First-principles data

According to transition-state theory on optB88-vdW//r2SCAN+rVV10, the reaction O-H* + HfCl4 → O-HfCl3* + HCl at a full inhibitor layer of aniline (bound by aniline + OH* → C6H6N* + H2O; 4.2 per nm²), less one molecule per cell, on amorphous HfO2 with 6.7 OH/nm² (10 Pa gas pressure, 1.19 nm² cell) (remark: not checked against measurements; from a constrained structure, not a true saddle; one patch of a glass that a learned potential made; the top may be a constrained point on the way into the layer; with estimated vibrations) has a log10 of the reaction probability at 250 °C of -0.4.

At the rev-vdW-DF2//r2SCAN+rVV10 level, the reaction [C6H6N]* + ZnEt2 → Et* + [C6H6N]ZnEt (ZnEt2 = diethylzinc) at a full inhibitor layer of aniline (bound by aniline → C6H6N* + ½ H2; 4.5 per nm²) on clean TiN(100) surface (cell footprint 1.78 nm²) (remark: not checked against measurements; from a constrained structure, not a true saddle) shows a transition-state energy relative to the separated reactants of 1.86 eV and an energy barrier with respect to the adsorbed state of 2.24 eV.

According to r2SCAN+rVV10, the reaction O-[C3H9Si]* + TiI4 → O-TiI3* + [C3H9Si]I at a full inhibitor layer of (dimethylamino)trimethylsilane (bound by SiMe3(NMe2) + H* → SiC3H9* + C2H7N; 2.8 per nm²) on amorphous SiO2 with 4.1 OH/nm² (cell footprint 1.45 nm²) (remark: one patch of a glass that a learned potential made; the slab has a lower form) has a Si–I distance between the reacting atoms in the transition state of 3.08 Å, a Ti–O distance between the reacting atoms in the transition state of 2.05 Å, a Si–O distance between the reacting atoms in the transition state of 2.44 Å and a Ti–I distance between the reacting atoms in the transition state of 2.73 Å.